When As4HfLa2Sc in P2/m is calculated with r²SCAN, the La 5d orbital occupancy per atom is 2.1, the La 4f orbital occupancy per atom is 0.2, the occupied La 4f band center relative to the Fermi level is -2.07 eV, the Sc 3d orbital occupancy per atom is 1.7, the occupied Sc 3d band center relative to the Fermi level is -2.57 eV and the Hf 5d orbital occupancy per atom is 2.8. We ran r2SCAN+rVV10 on Br3CaO4Sb3 in I4mm and found that its Sb 5s orbital occupancy per atom is 1.7, its centroid of the occupied Sb 5s PDOS (E_VBM = 0) is -7.24 eV, its Sb 5p orbital occupancy per atom is 1.5, its centroid of the occupied Sb 5p PDOS (E_VBM = 0) is -4.56 eV, its O 2p orbital occupancy per atom is 5.0 and its centroid of the occupied O 2p PDOS (E_VBM = 0) is -3.87 eV.